At the r2SCAN level, chalcopyrite AgAlS2 in I-42d shows a lowest optical-branch frequency at the BZ center (negative for an imaginary mode) of 37.02 cm-1.

According to r2SCAN, BaSr₅SSe₃Te₂ in Cm, #8 (-2.4% uniaxial deformation along [100], cell otherwise fixed) has a lowest optical-branch frequency at the BZ center (negative for an imaginary mode) of 49.98 cm-1.

According to r2SCAN, SbSAt in P21/m has a lowest optical-branch frequency at the BZ center (negative for an imaginary mode) of 30.37 cm-1, an orientationally averaged electronic relative permittivity ε_r,∞ of 8.427 and a long-wavelength index of refraction (isotropic average) of 2.903.

At the PBEsol level, Rh₂ZnB₂ in I4/mmm, #139 shows a lowest optical-branch frequency at the BZ center (negative for an imaginary mode) of 167.2 cm-1, a phonon contribution to the basal-plane electrical resistivity at room temperature of 8.649 micro-ohm cm, a phonon-limited electrical resistivity ρ_c at room temperature of 47.61 micro-ohm cm, an electron-phonon coupling strength λ of 0.164 and an electronic MFP λ_e (T = 300 K) of 20.23 nm.

According to PET-OMAD-S (machine-learned potential), HfZrN₂ in Pmma, #51 has a lowest optical-branch frequency at the BZ center (negative for an imaginary mode) of 122.4 cm-1.

According to r2SCAN, SnN₃Cl in P2₁/m, #11 has a lowest optical-branch frequency at the BZ center (negative for an imaginary mode) of -35.71 cm-1, an orientationally averaged electronic relative permittivity ε_r,∞ of 4.852 and a long-wavelength index of refraction (isotropic average) of 2.203.

According to PBEsol, B₅P₃Sb₂ in R3m, #160 (+3% (0001) biaxial strain) has a lowest optical-branch frequency at the BZ center (negative for an imaginary mode) of 79.68 cm-1.

According to PBEsol, RbIn₄I₅ in I4/m, #87 (+0.75% (001) biaxial strain) has a lowest optical-branch frequency at the BZ center (negative for an imaginary mode) of 20.63 cm-1.